Calculated properties

With DFT (PBEsol), we obtain for a sheet of ZrPtS4 (+2% uniaxial strain in its plane, at right angles to a shortest lattice vector, other dimensions held) a theoretical minimum direct energy gap of 1.043 eV.
Calculations on HfTiO4 (space group #115) with DFT (r2SCAN) yield a theoretical minimum direct energy gap of 2.837 eV.
Calculations on HfZr3O8 (space group #115) (uniaxially strained by +1.6% along [110]) with HSE06@PBE yield a theoretical minimum direct energy gap of 6.101 eV.
With HSE06@PBE, we obtain for InAlN2 (space group P3m1) (+3% uniaxial strain along [0001], other dimensions held) a theoretical minimum direct energy gap of 1.614 eV. Measurements on Al0.5In0.5N (alloy, wurtzite, P63mc) find an optical gap of 2.56 eV (film, sputtered on sapphire, degenerate n-type 10^20-10^21 cm-3, Burstein-Moss shifted).